Simulation summary

When CdGeSbAs in Cc is calculated with DFT-HSE06, the computed minimum direct band gap is 0.29 eV and the computed E_g (with SOC) is 0.18 eV.
When La2Pd4Cu3 in C2/m is calculated with DFT-r2SCAN, the mass density is 9.31 g/cm³, the energy relative to competing phases is 69 meV atom⁻¹, the crystal binding energy relative to isolated atoms is 4.52 eV/atom and the total DOS at the Fermi energy is 0.50 per eV per atom.
We ran DFT-r2SCAN on CuSn2Sb3 in Cc and found that its r²SCAN ΔE_ads(O) is 0.354 eV, its ΔE_ads(OOH) at the r²SCAN level is 3.19 eV and its difference in adsorption energy (O minus OOH) at the r2SCAN level is -2.84 eV.
When Fe3Ni5 in I4/mmm is calculated with DFT-r2SCAN, the computed band gap is 0.0 eV.
When AcAg in Pm-3m is calculated with DFT-r2SCAN, the average volume per atom is 31 Å³ per atom.
We ran r²SCAN+U on Y15ScMo16O48 in Cm and found that its net magnetization is 0.0 μB per atom.
We ran revTPSS on CaScBi in I4/mmm and found that its mass density is 5.69 g/cm³ and its total DOS at the Fermi energy is 0.69 per eV per atom.
We ran r²SCAN+rVV10 on HfGe2O6 in C2/c and found that its net magnetization is 0.0 μB per atom.
When CaMg7Ni16O32 in I-42m is calculated with r²SCAN+U, the mass density is 4.86 g/cm³ and the energy relative to competing phases is 48 meV atom⁻¹.
When K at the Ba position in Ba3Te2O9 in P63/mmc is calculated with r²SCAN, against HSE06's band edges, the depth of the donor charge transition level from the CBM is 3.79 eV, the acceptor ionisation energy (E_A − E_V) is 0.88 eV, the depth of the deepest CTL from the closest band edge is 0.88 eV, the defect PL peak position is 2.38 eV and the classical carrier capture barrier ΔE_b is 1.16 eV.
We ran DFT-r2SCAN on Fe4Ni5Zn in C2/m (remark: 53% if the elements aren't told apart) and found that its relative area of the most exposed facet family in the Wulff construction is 30 %.
We ran DFT-r2SCAN on CrPd6Te2 in I4mm and found that its site magnetic moment (max.) is 3.44 Bohr magnetons, its magnetization is 0.00 T, its Fermi-level spin polarization magnitude is 0.00 % and its energy advantage of parallel spin alignment over the best alternative arrangement is -70 meV per magnetic atom.
When a (100) slab of Ta3Fe3AlSi5 in Immm is calculated with DFT-r2SCAN, the WF is 4.2 eV.
We ran DFT-HSE06 on Ag2CdSnSeS3 in Pc (elements: metals) and found that its lowest energy change on exchanging the positions of two dissimilar atoms is 0.26 eV.
When a (021) slab of ordered AgTe0.5Se1.5 in Cc is calculated with r²SCAN+rVV10, the surface energy per unit area is 0.5 J m-2.
We ran DFT-r2SCAN on L12 PdCu3 in Pm-3m and found that its mass density is 9.91 g/cm³, its energy relative to competing phases is -10 meV atom⁻¹ and its total DOS at the Fermi energy is 0.37 per eV per atom.